Calculated properties

According to HSE06 on r2SCAN+rVV10 geometries, Y-doped antipolar orthorhombic Pbca HfO2 with 6.25% Y on the cation sites and 1.56% charge-compensating O vacancies on the O sites (+1% biaxial strain relative to the polar phase's (001) plane, lowest-energy orientation for this phase, one Hf30Y2O63 SQS cell) (remark: not checked against measurements) has an energy relative to the polar orthorhombic Pca2_1 film of -9.2 meV per formula unit.
According to HSE06 on r2SCAN+rVV10 geometries, Ti-doped polar orthorhombic HfO2 (Pca2₁) with Ti on 12.5% of cation sites (-2% biaxial strain relative to the polar phase's (001) plane, lowest-energy orientation for this phase, one Hf28Ti4O64 SQS cell) (remark: not checked against measurements) has an energy relative to the polar orthorhombic Pca2_1 film of -31.2 meV per formula unit.
According to HSE06 on r2SCAN+rVV10 geometries, antipolar orthorhombic (Pbca) Hf0.5Zr0.5O2 with Sr on 3.12% of the cation sites and compensating vacancies on 1.56% of the O sites (clamped to the polar phase's (111) plane at +3% biaxial strain, in its own lowest orientation, one quasi-random Zr16Hf15SrO63 cell) (remark: not checked against measurements) has an energy relative to the polar orthorhombic Pca2_1 film of 4.1 meV per formula unit.
According to LDA, polar orthorhombic (Pca21) ZrO2 with Y on 12.5% of the cation sites and compensating vacancies on 3.12% of the O sites (clamped to the polar phase's (001) plane at 0% biaxial strain, in its own lowest orientation, one quasi-random Zr28Y4O62 cell) (remark: not checked against measurements; a more distorted form of the stress-free polar phase is lower) has an energy relative to the polar orthorhombic Pca2_1 film of 0.0 meV per formula unit.
At the LDA level, antipolar orthorhombic (Pbca) Hf0.5Zr0.5O2 with La on 12.5% of the cation sites and compensating vacancies on 3.12% of the O sites (clamped to the polar phase's (111) plane at +2% biaxial strain, in its own lowest orientation, one quasi-random Hf14Zr14La4O62 cell) (remark: not checked against measurements; the polar phase is strongly distorted) shows an energy relative to the polar orthorhombic Pca2_1 film of -3.8 meV per formula unit.
At the PBEsol level, Er-doped antipolar orthorhombic Pbca Hf0.5Zr0.5O2 with 6.25% Er on the cation sites and 1.56% charge-compensating O vacancies on the O sites (+2% biaxial strain relative to the polar phase's (001) plane, lowest-energy orientation for this phase, one Hf15Zr15Er2O63 SQS cell) (remark: not checked against measurements) shows an energy relative to the polar orthorhombic Pca2_1 film of -20.0 meV per formula unit.
At the LDA level, monoclinic (P21/c) HfO2 with Y on 12.5% of the cation sites and compensating vacancies on 3.12% of the O sites (clamped to the polar phase's (111) plane at +2% biaxial strain, in its own lowest orientation, one quasi-random Hf28Y4O62 cell) (remark: not checked against measurements) shows an energy relative to the polar orthorhombic Pca2_1 film of 13.0 meV per formula unit.
According to PBEsol, monoclinic P21/c HfO2 with 6.25% cation-site In doping and 1.56% of O sites vacant for charge compensation (-2% biaxial strain relative to the polar phase's (001) plane, lowest-energy orientation for this phase, one Hf30In2O63 SQS cell) (remark: not checked against measurements) has an energy relative to the polar orthorhombic Pca2_1 film of -48.4 meV per formula unit.